am-InGaZnO₄, H atom (of a hydroxyl; nearest O at 0.971 and 2.20 Å; its O has Ga at 1.97 Å (which has 5 O), Ga at 2.09 Å (5 O), Zn at 2.35 Å (5 O)) at interstitial H (charge -1; as a hydroxyl; nearest metals Ga at 2.5 Å, Ga at 2.5 Å, Ga at 2.8 Å, Ga at 2.9 Å and In at 3.0 Å) by r²SCAN (remark: such values missed their lab check, which had only other elements; a learned potential made the glass; metals trap two of the electrons, and in HSE06 such forms are almost never as stable as charge +1; includes a lasting rearrangement of the glass) => ²H QCC (C_Q) 0.277 MHz, EFG asymmetry parameter η 0.02